Simulation summary

Compound; System; Theory; Remark; Result
Si(001) surface with a 2×1 surface unit cell and H termination; "reaction Ge2H6(g) + H* → GeH3* + GeH4(g) (exchange with a surface group; the molecule's Ge atom gives one of its own H atoms to the leaving group, and takes the surface's) at a surface Ge atom next to Ge, 2.36 nm² cell"; ωB97M-V//r2SCAN+rVV10; not checked against measurements; "activation barrier (from the adsorbed state) 1.82 eV; transition-state energy (relative to the separated reactants) 1.32 eV; reverse barrier (from the adsorbed products) 1.90 eV; overall barrier (largest rise from any state to a later one, desorption included) 1.82 eV"
H-capped silicon (100)-(2×1) surface, one H on each atom of the dimers; reaction Si-H* + TiI4 → Si-TiI3* + HI, 1.18 nm² cell; r2SCAN+rVV10; this method missed its lab check on barriers; "activation barrier (from the adsorbed state) 1.70 eV; transition-state energy (relative to the separated reactants) 1.25 eV"
otherwise hydrogen-terminated silicon (001)-(2×1) with one carbon atom just below the adsorption site; reaction Ge2H6(g) → GeH3* + GeH3* (dissociative adsorption) at the two atoms of one dimer (bare Si and bare Si), 2.36 nm² cell; HSE06-D3(BJ)//r2SCAN+rVV10; "r2SCAN+rVV10 missed its lab check on barriers; a lower path may exist"; "activation barrier (from the adsorbed state) 0.67 eV; transition-state energy (relative to the separated reactants) -0.06 eV; reverse barrier 2.87 eV; overall barrier (largest rise from any state to a later one) 0.67 eV"
OH- and H-covered GaAs(110), each outermost Ga bearing one OH and each outermost As one H; reaction O-H* + HfCl4 → O-HfCl3* + HCl (first ligand exchange), 1.35 nm² cell; rev-vdW-DF2//r2SCAN+rVV10; r2SCAN+rVV10 missed its lab check on barriers; "activation barrier (from the adsorbed state) 0.53 eV; transition-state energy (relative to the separated reactants) -0.93 eV; reverse barrier (from the adsorbed products) 0.04 eV; overall barrier (largest rise from any state to a later one, desorption included) 0.66 eV"
hydroxylated m-ZrO2(-111) with 4.5 bridging OH/nm²; "reaction C6H11* + H2 → C6H12 + H* at a full inhibitor layer of 3-hexyne (bound by hexyne + H* → C6H11*; 3.0 per nm²), 1.33 nm² cell"; optB88-vdW//r2SCAN+rVV10; "r2SCAN+rVV10 missed its lab check on layers' densities and losses; the adsorbed and transition states count from slightly different forms of the surface; the reference surface relaxed to a lower form"; activation barrier (from the adsorbed state) 2.68 eV
α-cristobalite SiO2(101) with 4.9 single silanols per nm²; reaction O-H* + SiMe3(NEt2) → O-SiMe2(NEt2)* + CH4 (first ligand exchange), 1.63 nm² cell; rev-vdW-DF2//r2SCAN+rVV10; r2SCAN+rVV10 missed its lab check on barriers; "activation barrier (from the adsorbed state) 1.82 eV; transition-state energy (relative to the separated reactants) 0.94 eV; reverse barrier (from the adsorbed products) 2.83 eV; overall barrier (largest rise from any state to a later one, desorption included) 1.82 eV"
bare TiN(100) surface; "reaction Ru(chd)(CO)3 → C9H7O3Ru* + H* (by C-H scission, with the H going to the surface's N; Ru(chd)(CO)3 = tricarbonyl(1,3-cyclohexadiene)ruthenium), 1.16 nm² cell"; RPBE//r2SCAN+rVV10; r2SCAN+rVV10 missed its lab check on barriers; "activation barrier (from the adsorbed state) 1.60 eV; transition-state energy (relative to the separated reactants) 2.28 eV"
bare (111) face of copper; reaction thiophene → C4H3S* + H* (by C-H scission), 0.88 nm² cell; RPBE//r2SCAN+rVV10; r2SCAN+rVV10 missed its lab check on barriers; "activation barrier (from the adsorbed state) 1.44 eV; transition-state energy (relative to the separated reactants) 1.96 eV"
(0001) surface of β-Si3N4 covered by 6.0 NH2 and 6.0 NH per nm²; reaction N-H* + SiH2Cl2 → N-SiH2Cl* + HCl (first ligand exchange), 1.50 nm² cell; r2SCAN+rVV10; "this method missed its lab check on barriers; the saddle may be that of another motion"; "activation barrier (from the adsorbed state) 0.35 eV; transition-state energy (relative to the separated reactants) -0.20 eV; reverse barrier (from the adsorbed products) 0.46 eV; overall barrier (largest rise from any state to a later one, desorption included) 0.72 eV"
bare WC(0001), ending in W; reaction aniline → NHPh* + H* (by N-H scission), 0.88 nm² cell; rev-vdW-DF2//r2SCAN+rVV10; r2SCAN+rVV10 missed its lab check on barriers; "activation barrier (from the adsorbed state) 0.92 eV; transition-state energy (relative to the separated reactants) -2.21 eV"
hydroxylated hexagonal La2O3(0001), with 10.0 OH per nm²; reaction O-H* + ZrCp(NMe2)3 → O-Zr(C5H5)(NMe2)2* + HNMe2 (first ligand exchange), 1.20 nm² cell; RPBE//r2SCAN+rVV10; r2SCAN+rVV10 missed its lab check on barriers; "activation barrier (from the adsorbed state) 0.28 eV; transition-state energy (relative to the separated reactants) 1.35 eV; reverse barrier (from the adsorbed products) 0.92 eV; overall barrier (largest rise from any state to a later one, desorption included) 1.35 eV"
amorphous HfO2 with 6.7 OH per 100 Å² of surface; "reaction C4H12NSi* + H2O → C4H13NOSi + H* at a full inhibitor layer of bis(dimethylamino)dimethylsilane (bound by SiMe2(NMe2)2 + H* → SiC4H12N* + C2H7N; 1.7 per nm²), 1.19 nm² cell"; ωB97M-V//r2SCAN+rVV10; "r2SCAN+rVV10 missed its lab check on layers' densities and losses; one patch of a glass that a learned potential made; the saddle covers only part of the step"; "activation barrier (from the adsorbed state) 1.40 eV; transition-state energy (relative to the separated reactants) 0.82 eV"